Simulation summary

According to r2SCAN, a sulfur-for-nitrogen substitution (site 4 of 4) in rhombohedral ScAl₅N₆ (R3) (on 1 of 12 sublattice sites) (remark: doubtful: the moment doesn't fit the electron count, so bands are partly filled on this k-mesh) has a net spin moment of the cell of 0.846 μB and a largest spin moment on one atom of 0.244 μB.
At the revPBE level, a neutral F vacancy in CaF2 (Fm-3m) (24-atom cell) shows a net spin moment of the cell of 1 μB and a largest spin moment on one atom of 0.149 μB.
At the r2SCAN level, a neutral vacant arsenic site in orthorhombic Mg₃PAs (Pmm2) (cell size N_atoms = 30) (remark: doubtful: the moment doesn't fit the electron count, so bands are partly filled on this k-mesh) shows a net spin moment of the cell of 0.632 μB and a largest spin moment on one atom of 0.023 μB.
According to PBE+D3(BJ), a zinc-for-aluminum substitution (site 2 of 4) in trigonal Al₄Se₃S (P3m1) (on 1 of 16 sublattice sites) (remark: doubtful: the moment doesn't fit the electron count, so bands are partly filled on this k-mesh) has a net spin moment of the cell of 0.556 μB and a largest spin moment on one atom of 0.026 μB.